DFT results

Compound, Symmetry, System, Theory, Remark, Result
tetragonal Pd5InSe, P4/mmm, r²SCAN geometry, r²SCAN + spin-orbit coupling + Boltzmann transport with a constant mean free path, not checked against measurements, transverse orbital magnetoresistance Δρ/ρ at Bλ = 100 T nm (averaged over three axes) 1.4 %; transverse orbital magnetoresistance Δρ/ρ at Bλ = 1000 T nm (averaged over three axes) 39 %; orbital LMR at B × MFP = 100 T nm (mean of three axes) 0.74 %; orbital LMR at B × MFP = 1000 T nm (mean of three axes) 16 %
amorphous InGaZnO4 with a low mass density of 5.24 g cm⁻³, -, "O atom (bonded to 1 In and 2 Ga; 3.66 Å from the defect) at interstitial H (charge -1; as a hydroxyl; nearest metals Zn at 2.4 Å, In at 2.7 Å, Zn at 2.8 Å, In at 2.9 Å and In at 2.9 Å)", r2SCAN, "not checked against measurements; a learned potential made the glass; it may ionize in a larger cell; metals trap two of the electrons, and in HSE06 such forms are almost never as stable as charge +1; without the cell's charged background, about 0.2 eV higher per unit of positive charge; with the core hole its sign may differ", initial-state ΔBE(O 1s) vs. the O mean in the defect-free film 0.62 eV; initial-state oxygen 1s core-electron binding energy minus that of the same atom without the defect -0.05 eV